DFT results

r²SCAN gives AgAu2Sc2InO6 (40-1) in C2/m a surface energy of 0.88 J/m2.

r²SCAN predicts that a (10-10)-oriented surface of Na-Lu-Pt compound NaLu6Pt7 in R-3 has a surface energy of 1.22 J/m2.

r²SCAN+rVV10 gives Li3InSe2Cl2 (114) in P-4m2 a surface energy of 0.45 J/m2.

r²SCAN+rVV10 gives a (210)-oriented surface of thallium indium chloride (TlInCl2) in Fm-3m a surface energy of 0.27 J/m2.

r²SCAN gives a (102)-oriented surface of titanium ruthenium oxide (Ti4RuO10) in P42/mnm a surface energy of 1.34 J/m2.

r²SCAN gives a (021)-oriented surface of sodium titanium oxide (Na2TiO3) in Cc (remark: may be polar) a surface energy of 0.95 J/m2.

r²SCAN predicts that the (0001) surface of HgSi2O4 in R-3m has a surface energy of 0.04 J/m2.

r²SCAN+rVV10 gives Bi3Sb2Te2 (100) in C2/m a surface energy of 0.29 J/m2.

r²SCAN+rVV10 predicts that LiMgMnIn12Ga2As16 (110) in C2 has a surface energy of 0.71 J/m2.

r²SCAN+rVV10 gives NaGe10MoTe8Se4 (10-11) in P3m1 (remark: may be polar) a surface energy of 0.43 J/m2.

r²SCAN predicts that BaPrAlTiO6 (001) in P4mm (remark: may be polar) has a surface energy of 1.24 J/m2.

Measurements on SiC (phase not stated) find a mean surface energy of 2.8 J/m² (ceramic). r²SCAN+rVV10 gives 6H-silicon carbide (10-12) in P63mc (remark: may be polar) a surface energy of 3.83 J/m2.